Simulation summary

TlCuZrSe3 (Cmcm, No. 63), neutral Zr on the Tl site (ZrTl), 36-atom cell, from the pure elements; DFT (r2SCAN); E_form 0.17 eV
Sc3Pt2Au (P4/mmm, No. 123), neutral Sc vacancy (VSc) (8-fold site), 24-atom cell, from the pure elements; hybrid DFT (HSE06) (remark: doubtful: it includes the strain energy of another functional's geometry); E_form 3.06 eV
CaCoGa4 (P21/m), neutral Ca interstitial, 24-atom cell, from the pure elements; DFT (r2SCAN) (remark: doubtful); E_form 1.34 eV
Sn3GeSi6 (Cm), neutral Ge-on-Si antisite (site 1 of 6), 30-atom cell, from the pure elements; SevenNet-l3i5 (machine-learned potential); E_form -0.33 eV
Sn5Ge5Si6 (P3m1, No. 156), neutral Ge vacancy (VGe) (site 3 of 5), 48-atom cell, from the pure elements; PET-OMat-S (machine-learned potential); E_form -0.36 eV
U2PdS4 (Fdd2, No. 43), neutral H in an interstitial position (H_i), 28-atom cell, from the pure elements; DFT (PBEsol); E_form 0.38 eV
Ti4Co7Ge6 (Im-3m, No. 229), neutral H in an interstitial position (H_i), 34-atom cell, from the pure elements; DFT (r2SCAN); E_form 0.40 eV
GaAl3N3P (Cm, No. 8), neutral Ga vacancy (VGa) (next to 4 N), 32-atom cell, from the pure elements; DFT (r2SCAN); E_form 5.74 eV
Ge2Bi2STe4 (R3m, No. 160), neutral Ge vacancy (VGe) (next to 3 Te), 36-atom cell, from the pure elements; DFT-LDA (remark: doubtful: it includes the strain energy of another functional's geometry); E_form 1.25 eV
Sr2ScTiO6 (C2/m, No. 12), neutral Sc on the Sr site (ScSr), 30-atom cell, from the pure elements; DFT (PBEsol); E_form -2.29 eV
CaZnSi (P6_3/mmc, No. 194), neutral Zn vacancy (VZn), 24-atom cell, from the pure elements; hybrid DFT (HSE06) (remark: doubtful: it includes the strain energy of another functional's geometry); E_form 1.76 eV
Mo2Re2S7Se (Pm, No. 6), neutral Mo vacancy (VMo) (next to 5 S and 1 Se), 24-atom cell, from the pure elements; rev-vdW-DF2 (remark: doubtful: it includes the strain energy of another functional's geometry); E_form 4.00 eV
Y8CoIn3 (P6_3mc, No. 186), neutral Y vacancy (VY) (site 4 of 4), 24-atom cell, from the pure elements; hybrid DFT (HSE06) (remark: doubtful: it includes the strain energy of another functional's geometry); E_form 2.56 eV
Sr3Pd4Bi2Sb2 (P-3m1, No. 164), neutral Pd vacancy (VPd) (8-fold site), 44-atom cell, from the pure elements; DFT (PBEsol); E_form 0.70 eV
Sn5Ge2Si5 (P3m1, No. 156), neutral Si vacancy (VSi) (site 3 of 5), 36-atom cell, from the pure elements; PET-OMat-S (machine-learned potential); E_form 1.59 eV
ScRuGa5 (P4/mmm), neutral Sc vacancy, 28-atom cell, from the pure elements; SevenNet-0 (machine-learned potential); E_form 2.41 eV
Li3BaNb4O12 (Im-3, No. 204), neutral Li vacancy (VLi), 40-atom cell, from the pure elements; DFT (r2SCAN); E_form 2.17 eV
TaWS3Te (P1), neutral Te-on-Ta antisite (6-fold site), 24-atom cell, from the pure elements; DFT-LDA (remark: doubtful: it includes the strain energy of another functional's geometry); E_form 5.95 eV
RuCuZn2 (C2/m, No. 12), neutral Ru vacancy (VRu), 36-atom cell, from the pure elements; DFT (PBEsol); E_form 1.15 eV
Ta2Mo2S7Te (P3m1, No. 156), neutral Mo vacancy (VMo) (site 2 of 2), 36-atom cell, from the pure elements; r2SCAN+D3(BJ); E_form 6.30 eV
Ca3Ni6Cu2Al (C2/m), neutral Ca vacancy (16-fold site), 36-atom cell, from the pure elements; DFT (r2SCAN); E_form 2.07 eV
TiSn2TaSe8 (C2/m, No. 12), neutral interstitial Sn (Sn_i), 24-atom cell, from the pure elements; PET-OMAD-S (machine-learned potential) (remark: doubtful: it includes the strain energy of another functional's geometry); E_form 0.20 eV
NiTeO4 (P-1, No. 2), neutral O vacancy (VO) (next to 2 Ni and 1 Te), 36-atom cell, from the pure elements; DFT (PBEsol) (remark: doubtful: it relaxed to a cell whose proportions differ from the given one's by over 8%); E_form 1.36 eV
Sr5MgZn2 (Fmmm), neutral Mg vacancy, 32-atom cell, from the pure elements; hybrid DFT (HSE06) (remark: doubtful: it includes the strain energy of another functional's geometry); E_form 0.43 eV